DFT results

[r2SCAN+rVV10] a single Al adatom on Rh(111) (remark: this method missed its lab check on barriers; the slab's magnetism may be an artefact): minimum activation energy for surface diffusion by hopping = 0.212 eV